DFT results

| Formula | Symmetry | System | Theory | Remark | Result |
|---|---|---|---|---|---|
| cubic Y2O3 | Ia-3 | interstitial O, charge 0, atom: O with 1 O at 1.48 Å and 3 Y at 2.21 to 2.43 Å, part of the defect | DFT (r2SCAN) | - | Bader charge of O (ground state) -0.73 e; change in the Bader charge of O (from the perfect crystal) 0.74 e |
| (111) surface of TiN with a full oxygen overlayer where the next nitrogen layer would lie and hydrogen on every third oxygen atom | - | O atom (bonded to O, and to Ti of the surface; one of 2 alike) of intact adsorbed O2, areal coverage of 1.08 per square nanometer | r2SCAN on r2SCAN+rVV10 geometries | an idealized termination; at best metastable, as a reacted form is lower; a bond of the surface opens | Bader charge of O (ground state) -0.52 e; Bader charge of O (with the core hole, counting its charge) -0.38 e; adsorbate's gain of Bader electrons with the core hole (which overstates the charge transfer) 0.80; range of the initial-state O 1s shifts over the like atoms (highest less lowest) 0.16 eV |
| OH-terminated m-ZrO2(-111) (4.5 bridging OH nm⁻²) | - | surface O atom (bonded to H and 3 Zr; 1.0 Å below the adsorbate-free surface's top heavy atom) beside reacted NF3 (split into NO (with O from the slab, with no bond to the surface) and 3 × F (on Zr)), areal coverage of 0.75 per square nanometer | r2SCAN on r2SCAN+rVV10 geometries | other products may be lower | Bader charge of O (ground state) -1.37 e; Bader charge of O (with the core hole, counting its charge) -0.88 e |
| rutile SnO2 | P42/mnm | Ga on Sn's site next to Nb on Sn's site, charge 0, atom: O with 1 Nb at 1.92 Å, 1 Sn at 2.09 Å and 1 Ga at 2.17 Å, 1.9 Å from the defect | DFT (r2SCAN) | - | Bader charge of O (ground state) -1.22 e; change in the Bader charge of O (from the perfect crystal) 0.07 e |
| clean MgO(100) slab | - | O atom (bonded to H and C, and to Mg of the surface; donating an H bond to O) of intact adsorbed acetylacetone (enol), areal coverage of 0.71 per square nanometer | r2SCAN on r2SCAN+rVV10 geometries | at best metastable, as a reacted form is lower; less sure, as electrons probably drifted into a level that the hole pulls down | Bader charge of O (with the core hole, counting its charge) -0.79 e; adsorbate's gain of Bader electrons with the core hole (which overstates the charge transfer) 0.14 |
| a-Al2O3 with Ru(0001) top and bottom electrodes | - | O atom (bonded to 2 Al at 1.76 to 1.79 Å and 1 Ru at 2.12 Å; 2.2 Å into the amorphous Al2O3 from the electrode's outer plane) in a stack | DFT (r2SCAN) | one small model of the interface; the stack has a lower, rebuilt form | Bader charge of O (ground state) -1.55 e; gain of electrons on the atom with a core hole (in the bands within about 1 eV of the Fermi level) -0.02 |
| O-enriched TiN(001)/monoclinic HfO2(010)/TiN(001) heterostructure (O excess of 3.7 nm⁻²) | - | O atom (bonded to 3 Hf at 2.08 to 2.27 Å; 2.3 Å from the defect's centre; 4.7 Å into the monoclinic HfO2(010) from the electrode's outer plane) at an O vacancy (4.3 Å into the monoclinic HfO2(010) from the electrode's outer plane) in a stack | DFT (r2SCAN) | one small model of the interface; includes a wider rearrangement of the stack | Bader charge of O (ground state) -1.37 e; gain of electrons on the atom with a core hole (in the bands within about 1 eV of the Fermi level) 0.01 |
| an extra O atom in amorphous Ta4N | - | in one cell, at the most stable site, with nearby atoms Ta 2.11, Ta 2.12, Ta 2.14, Ta 2.16, Ta 2.20 Å away | DFT (r2SCAN) | a learned potential made the glass | Bader charge of O -1.38 e; rough partial volume of O 4.7 Å³; largest displacement of a host atom (one of Ta) 0.16 Å |